compound & symmetry & method & result \\
\hline
AgRh$_2$Te$_4$ & Fd$\bar{3}$m, cubic & r²SCAN+rVV10 & average Bader volume of Ag 24.9 Å³; average Bader volume of Rh 17.8 Å³; average Bader volume of Te 29.1 Å³ \\
SrAuIn & Pnma, orthorhombic & r²SCAN & rigidity modulus 20.9 GPa; Young's modulus (Y) 55.7 GPa; Poisson ratio 0.33; density ρ 8.41 g/cm³; inverse volume compressibility 54.9 GPa; universal anisotropy factor A$_U$ 1.0 \\
Mn2Ni9Al & P4/mmm & r²SCAN & plasma frequency ω$_p$ 4.64 eV; rms band velocity at the Fermi level 4.20 ×10⁵ m/s; product of resistivity and mean free path 11.2 ×10⁻¹⁶ Ω m²; smallest principal plasma frequency 4.55 eV; Drude plasma energy (maximum over directions) 4.68 eV; resistivity–mean free path product along the best axis 10.6 ×10⁻¹⁶ Ω m² \\
Cu$_2$PdAl & F$\bar{4}$3m, cubic & r²SCAN & plasma frequency ω$_p$ 8.81 eV; rms band velocity at the Fermi level 11.2 ×10⁵ m/s; product of resistivity and mean free path 7.09 ×10⁻¹⁶ Ω m² \\